Simulation summary

[r²SCAN+rVV10] HoErWB6 [Pbam] (remark: 4f moments left out): magnetic moment per atom = 0.00 μ_B/atom
[r²SCAN+rVV10] monoclinic Cd2In2Se5 [C2, #5]: K_0 = 34 GPa
[r2SCAN meta-GGA] Sc3Fe5Co [P-3m1]: magnetic moment per atom = 1.13 μ_B/atom
[r2SCAN meta-GGA] anti-CdCl2-type CY2: weighted surface energy of the Wulff shape = 0.98 J m⁻², flatness of the equilibrium crystal shape = 1.32, Wulff shape elongation = 1, formation energy E_f of 5 nm NPs = -0.223 eV atom⁻¹
[r²SCAN+rVV10] orthorhombic CdNaRbTe2 [Cmc2_1, #36]: K_0 = 22 GPa
[r2SCAN meta-GGA] rhombohedral Fe3Ga2Te2 [R-3m, #166], no spin: calculated E_gap = 0.00 eV
[HSE06 hybrid DFT] LaNb3O9 [Pna21]: calculated min. direct gap = 3.67 eV
[r²SCAN+rVV10] orthorhombic SnSr2Te4 [Ama2, #40]: cell volume per atom = 36.9 A^3/atom
[r2SCAN meta-GGA] tetragonal LiNd5S8 [I-4, #82] (remark: 4f moments left out): magnetic moment per atom = 0.00 μ_B/atom
[r²SCAN+rVV10] cubic AsB4P3 [P-43m, #215], (1 0 0) facet: surface formation energy = 2.54 J m⁻²
[r²SCAN+rVV10] hexagonal B2CsInN2 [P-6m2, #187], no spin: density = 3.64 g/cc, crystal binding energy relative to isolated atoms = 5.23 eV atom⁻¹, density of states at the Fermi energy = 0.346 per eV per atom
[HSE06 hybrid DFT] hexagonal AuRhS2 [P6_3/mmc, #194]: calculated min. direct gap = 2.02 eV, calculated electronic band gap E_g with SOC included = 1.51 eV